Simulation summary

NaHg2 in P6/mmm by GGA-PBEsol → total magnetic moment per atom 0.0 μB/atom